DFT results

Compound & Space group & System & Method & Result \\
\hline
CaIrAsO6 & #163 & 193Ir Mössbauer spectrum & DFT-r2SCAN & nuclear quadrupole splitting of Ir -3.48 mm/s; Vzz at the Ir nucleus -22.6 ×10²¹ V/m²; electric field gradient asymmetry η at the iridium nucleus 0.00 \\
Rb3AuHCl & #11 & 197Au Mössbauer spectrum & r²SCAN+rVV10 & nuclear quadrupole splitting of Au 0.10 mm/s; Vzz at the Au nucleus 0.95 ×10²¹ V/m²; electric field gradient asymmetry η at the gold nucleus 0.39 \\
YCoIr2Ga4 & R-3m & 193Ir Mössbauer spectrum & DFT-r2SCAN & nuclear quadrupole splitting of Ir -0.24 mm/s; Vzz at the Ir nucleus -1.50 ×10²¹ V/m²; electric field gradient asymmetry η at the iridium nucleus 0.52 \\
Cu6IrO8Cl & Fm-3m & 193Ir Mössbauer spectrum & DFT-r2SCAN & nuclear quadrupole splitting of Ir 0.20 mm/s; Vzz at the Ir nucleus 1.32 ×10²¹ V/m²; electric field gradient asymmetry η at the iridium nucleus 0.00 \\
Na4CoIr3S8 & #166 & 193Ir Mössbauer spectrum & DFT-r2SCAN & nuclear quadrupole splitting of Ir 1.74 mm/s; Vzz at the Ir nucleus 10.7 ×10²¹ V/m²; electric field gradient asymmetry η at the iridium nucleus 0.61 \\
K2IrOs3O12 & C2 & 193Ir Mössbauer spectrum & DFT-r2SCAN & nuclear quadrupole splitting of Ir -2.18 mm/s; Vzz at the Ir nucleus -14.1 ×10²¹ V/m²; electric field gradient asymmetry η at the iridium nucleus 0.09 \\
ScAu2Al2 & #139 & 197Au Mössbauer spectrum & DFT-r2SCAN & nuclear quadrupole splitting of Au -2.12 mm/s; Vzz at the Au nucleus -20.0 ×10²¹ V/m²; electric field gradient asymmetry η at the gold nucleus 0.00 \\
IrWSe4 & #8 & 193Ir Mössbauer spectrum & r²SCAN+rVV10 & nuclear quadrupole splitting of Ir 1.88 mm/s; Vzz at the Ir nucleus 12.2 ×10²¹ V/m²; electric field gradient asymmetry η at the iridium nucleus 0.13 \\
BaSrAu2 & P4/mmm & 197Au Mössbauer spectrum & DFT-r2SCAN & nuclear quadrupole splitting of Au -0.04 mm/s; Vzz at the Au nucleus -0.34 ×10²¹ V/m²; electric field gradient asymmetry η at the gold nucleus 0.00 \\
Ba3SrIr2O9 & #164 & 193Ir Mössbauer spectrum & DFT-r2SCAN & nuclear quadrupole splitting of Ir -0.59 mm/s; Vzz at the Ir nucleus -3.79 ×10²¹ V/m²; electric field gradient asymmetry η at the iridium nucleus 0.00 \\
Hf3RhIr2Al3 & #189 & 193Ir Mössbauer spectrum & DFT-r2SCAN & nuclear quadrupole splitting of Ir 6.56 mm/s; Vzz at the Ir nucleus 42.5 ×10²¹ V/m²; electric field gradient asymmetry η at the iridium nucleus 0.00 \\
FeGaIrO6 & P-31c & 193Ir Mössbauer spectrum & DFT-r2SCAN & nuclear quadrupole splitting of Ir 0.94 mm/s; Vzz at the Ir nucleus 6.03 ×10²¹ V/m²; electric field gradient asymmetry η at the iridium nucleus 0.30 \\
Sr2Ir2In3 & #12 & 193Ir Mössbauer spectrum & DFT-r2SCAN & nuclear quadrupole splitting of Ir -3.63 mm/s; Vzz at the Ir nucleus -21.0 ×10²¹ V/m²; electric field gradient asymmetry η at the iridium nucleus 0.88 \\
SrCaIrZn & #160 & 193Ir Mössbauer spectrum & r²SCAN+rVV10 & nuclear quadrupole splitting of Ir 1.99 mm/s; Vzz at the Ir nucleus 12.9 ×10²¹ V/m²; electric field gradient asymmetry η at the iridium nucleus 0.00 \\
Sr2NiIrO6 & Fm-3m & 193Ir Mössbauer spectrum & DFT-r2SCAN & nuclear quadrupole splitting of Ir 0.18 mm/s; Vzz at the Ir nucleus 1.19 ×10²¹ V/m²; electric field gradient asymmetry η at the iridium nucleus 0.00 \\
Ir(SO4)2 & #12 & 193Ir Mössbauer spectrum & r²SCAN+rVV10 & nuclear quadrupole splitting of Ir -4.92 mm/s; Vzz at the Ir nucleus -29.4 ×10²¹ V/m²; electric field gradient asymmetry η at the iridium nucleus 0.73 \\
ZrAu2Zn & Pmmn & 197Au Mössbauer spectrum & DFT-r2SCAN & nuclear quadrupole splitting of Au 0.25 mm/s; Vzz at the Au nucleus 2.33 ×10²¹ V/m²; electric field gradient asymmetry η at the gold nucleus 0.28 \\
La8IrIn3 & #186 & 193Ir Mössbauer spectrum & DFT-r2SCAN & nuclear quadrupole splitting of Ir 0.08 mm/s; Vzz at the Ir nucleus 0.49 ×10²¹ V/m²; electric field gradient asymmetry η at the iridium nucleus 0.00 \\
Hf2Pt2Au & #127 & 197Au Mössbauer spectrum & DFT-r2SCAN & nuclear quadrupole splitting of Au 2.89 mm/s; Vzz at the Au nucleus 27.3 ×10²¹ V/m²; electric field gradient asymmetry η at the gold nucleus 0.00 \\
Ti3V3Au2 & #155 & 197Au Mössbauer spectrum & DFT-r2SCAN & nuclear quadrupole splitting of Au -0.26 mm/s; Vzz at the Au nucleus -2.47 ×10²¹ V/m²; electric field gradient asymmetry η at the gold nucleus 0.00 \\
CaMgIr2Ga2 & P-3m1 & 193Ir Mössbauer spectrum & DFT-r2SCAN & nuclear quadrupole splitting of Ir 0.06 mm/s; Vzz at the Ir nucleus 0.38 ×10²¹ V/m²; electric field gradient asymmetry η at the iridium nucleus 0.00 \\
Ca6Au2N & P21/c & 197Au Mössbauer spectrum & DFT-r2SCAN & nuclear quadrupole splitting of Au 1.42 mm/s; Vzz at the Au nucleus 13.2 ×10²¹ V/m²; electric field gradient asymmetry η at the gold nucleus 0.24 \\
CaYAuGa & #99 & 197Au Mössbauer spectrum & DFT-r2SCAN & nuclear quadrupole splitting of Au -0.36 mm/s; Vzz at the Au nucleus -3.38 ×10²¹ V/m²; electric field gradient asymmetry η at the gold nucleus 0.00 \\
PtAg8Au2 & #71 & 197Au Mössbauer spectrum & DFT-r2SCAN & nuclear quadrupole splitting of Au -0.83 mm/s; Vzz at the Au nucleus -7.03 ×10²¹ V/m²; electric field gradient asymmetry η at the gold nucleus 0.86 \\